Calculated properties

Formula & Theory & Remark & Result \\
\hline
single manganese adatom at the B-type step edge, with its triangular microfacet, on copper (111) & transition-state theory on RPBE with r²SCAN+rVV10's prefactor & the same calculation in r2SCAN+rVV10 missed its lab check on barriers; the prefactor is assumed, and may be tenfold off; only a scale, as the barrier is under 3 kT & exchange-mediated step-descent rate per path, 400 °C 1.4e+11 s⁻¹ \\
a single Ir adatom at a B step (with a triangular microfacet) of Rh(111) & transition-state theory on RPBE with PBEsol's prefactor & the same calculation in r2SCAN+rVV10 missed its lab check on barriers; the adatom is metastable, as it's lower once it enters or rearranges the surface; the prefactor is assumed, and may be tenfold off; only a scale, as the barrier is under 3 kT & exchange-mediated step-descent rate per path, 250 °C 2e+11 s⁻¹; exchange-mediated step-descent rate per path, 400 °C 3.3e+11 s⁻¹ \\